DFT results

Crystal	Symmetry	Case	Method	Remark	Mean separation of the defect's hydrogen atom from 3 neighbouring tin atoms [Å]
rutile SnO<sub>2</sub>	P4<sub>2</sub>/mnm	vacancy–hydrogen complex (V<sub>O</sub>–H<sub>i</sub>), charge state +1, C_2v symmetry	RPBE at r²SCAN's lattice	the H fills the vacancy	2.119